Calculated properties

Calculations on diffusion of the interstitial F along the coherent interface of C54 TiSi2(001) with O-terminated α-quartz SiO2(0001) (matched at 1:1 surface cells, rotated by 0.1°, SiO2 strained by -2.9% and -3.4%, with a the shortest axis and c the longest) with RPBE (remark: the same calculation in r2SCAN missed its lab check; an idealized interface; some host atoms leave their sites in the lowest form) yield a segregation energy referenced to the identical defect in bulk TiSi₂ (negative values favor segregation) of -3.68 eV.
Calculations on diffusion of the pair of substitutional Mo and a vacancy on Ti sites along the (011) twin boundary in C54 TiSi2 (with a the shortest axis and c the longest) with PBEsol (remark: not checked against measurements) yield a segregation energy referenced to the identical defect in bulk TiSi₂ (negative values favor segregation) of -0.30 eV.